First-principles data

When Pd_{Al} in aluminum nitride (AlN) (charge 0, spin 3/2, about C3v symmetry, nucleus: N with 3 Al at 1.86 to 1.88 Å and 1 Pd at 2.08 Å, 2.08 Å from the atom with the most spin, mean of 4 alike) is calculated with PBEsol on HSE06 geometries, the ¹⁴N isotropic hyperfine coupling constant is 6.12 MHz, the ¹⁴N anisotropic hyperfine constant b (A∥ = a + 2b) is 3.64 MHz, the ¹⁴N quadrupole coupling constant e²qQ/h is 2.23 MHz and the Voronoi spin population of the atom is 0.320 electrons.